Simulation summary

formula; symmetry; system; theory; average electron effective mass [mₑ]
InAl2N3; Cc; -0.75% biaxial strain in the (010) plane; LAK; 0.28